Calculated properties

Ca3Bi2O [Pbam], (110) surface by r²SCAN+rVV10 -> surface energy σ 0.61 J m⁻²
orthorhombic MgSrSi [Pnma, #62], (102) surface plane by r2SCAN -> surface energy σ 0.83 J m⁻²
tetragonal In4Sb3Se [I-42m, #121], (101) surface plane by r²SCAN+rVV10 -> surface energy σ 0.39 J m⁻²
hexagonal Zn5Eu [P6/mmm, #191], (10-10) surface plane by r²SCAN+rVV10 -> surface energy σ 1.26 J m⁻²
hexagonal Ni4LuB [P6/mmm, #191], (20-21) surface plane, no spin by RPBE -> surface energy σ 1.85 J m⁻²
monoclinic MnGe2Se4 [C2/m, #12], (40-1) surface plane by r²SCAN+rVV10 -> surface energy σ 0.25 J m⁻²
orthorhombic SnNiMg4 [Immm, #71], (013) surface plane, no spin by r2SCAN -> surface energy σ 0.73 J m⁻²
α-Ga5Fe6, (111) surface plane by r2SCAN -> surface energy σ 1.64 J m⁻²
tetragonal Co5Fe4 [I4/mmm, #139], (310) surface plane by r2SCAN -> surface energy σ 2.88 J m⁻²
orthorhombic CdCa2As2 [Cmc2_1, #36], (150) surface plane by r2SCAN -> surface energy σ 0.78 J m⁻²
orthorhombic Rh5Fe2Ge [Pbam, #55], (031) surface plane by r2SCAN -> surface energy σ 2.18 J m⁻²
trigonal Rh6NbMg5 [P-3m1, #164], (0001) surface plane by r2SCAN -> surface energy σ 1.86 J m⁻²